PET-OMat-S (machine-learned potential) run on β-SrCN2 [R-3m] finished: mean lattice thermal conductivity at 300 K = 7.122 W/(m K), lattice thermal conductivity across the c axis at 300 K = 7.027 W/(m K), lattice thermal conductivity along the c axis at 300 K = 7.313 W/(m K), mean lattice thermal conductivity at 300 K with a single isotope of each element = 7.146 W/(m K)
r2SCAN run on AgMgBaGe2 [I-4m2, #119] finished: resistivity from phonons at 300 K (in the basal plane) = 17.20 μΩ cm, resistivity from phonons at 300 K (along c) = 21.02 μΩ cm, electron-phonon coupling constant λ = 0.250, electrons' mean free path at 300 K = 12.91 nm
HSE06+D3(BJ) run on Pt3TiS6Te2 [P3m1, #156] finished: calculated band gap = 0.0 eV
HSE06 run on CGe8Si3 [P3m1, #156] finished: calculated band gap = 0.0 eV
rVV10 run on Ca4O4BrCl3 [Cm, #8] finished: energy of formation = -2.4 eV per atom
PBEsol run on Rh2TiHf3 [P4mm, #99], -2.25% biaxial strain in (001), no Poisson relaxation (remark: without LO-TO splitting) finished: top optical phonon = 285 cm⁻¹
r2SCAN run on Mo3Ta2C2N3 [P-6m2, #187] finished: energy of formation = -0.6 eV per atom
PBEsol run on B2 LuZn [Pm-3m] finished: density of states within about 0.4 eV of the Fermi level = 0.757 states/eV per atom, highest zone-centre vibration of the computed cell = 142.7 cm⁻¹